Compound & Space group & System & measured & Method & Remark & Result \\
\hline
Ga4NP2As & P3m1 & - & - & PET-OMat-S (machine-learned potential) & - & E_f -0.22 eV per atom \\
Ti2WCr3 & P4/mmm & - & - & MACE-MPA-0 (machine-learned potential) & - & C44 32.44 GPa; isotropic Poisson ratio (VRH) 0.367; longitudinal sound velocity v_l (polycrystalline) 5.591 km/s; transverse wave speed c_T in a polycrystalline solid 2.565 km/s; Debye temperature from elastic constants 356.4 K \\
Co3Cu3Pt2 & C222, No. 21 & - & - & HSE06 & doubtful: the cell isn't fully relaxed & D(E) averaged from about 0.4 eV below to about 0.4 eV above E_F 0.281 states/eV per atom; near-E_F spin polarization -26.38 %; largest on-site spin moment 2.466 μB \\
Al2AsP(110) surface & I-42d, No. 122 & 3.9 Å thick layer & - & r2SCAN & - & ionization potential (IP) 6.14 eV \\
As2S3Sc6Se & C2, No. 5 & - & - & AM05 & doubtful: it includes the strain energy of another functional's geometry & mixing enthalpy with respect to Immm Sc3AsSe2 and Immm Sc3AsS2 1.255 meV atom⁻¹ \\
AgCuF6(10-10) surface & R-3, No. 148 & 4.5 Å thick layer & - & r2SCAN & - & EA 8.34 eV \\
GdInPt2(10-10) surface & P63/mmc, No. 194 & 11.8 Å thick layer & - & HISS & doubtful: it includes the strain energy of another functional's geometry & specific surface energy 1.68 J/m^2 \\
ZrAgCu & P-6m2 & neutral Zr vacancy, 36-atom cell & - & HISS & - & D(E) averaged from about 0.4 eV below to about 0.4 eV above E_F 0.541 states/eV per atom \\
In3Ir(010) surface & Pnma, No. 62 & 12.5 Å thick layer & - & PET-MAD-S 1.6 (machine-learned potential) & - & specific surface energy 0.92 J/m^2 \\
Bi2Ti(010) surface & Fddd, No. 70 & 10.1 Å thick layer & - & HSE06 & - & D(E) averaged from about 0.2 eV below to about 0.2 eV above E_F 0.501 states/eV per atom \\
B1 lead(II) sulfide & - & yttrium-on-lead substitution, substitution level 1/16 & undoped PbS (Fm-3m): band gap 0.41 eV (bulk) & HSE06 & - & calculated widest gap in the density of states around E_F 0.852 eV; calculated energy gap between occupied and unoccupied states 0.000 eV \\
AlB6InN6P2 & C2, No. 5 & - & - & rev-vdW-DF2 & - & calculated E_gap 1.93 eV \\